Within DFT (r2SCAN), ZnO (P63mc) with Mo on 1.39% of the Zn sites (5.9×10²⁰ cm⁻³) (periodic array of neutral dopants, at the undoped r2SCAN lattice, site symmetry 3m, no spin-orbit coupling) (remark: not checked against measurements) is found to have a Mo character of the CBM of 0.8 % and a CBM exchange splitting ΔE$_{ex}$ (minority − majority) of 0.014 eV.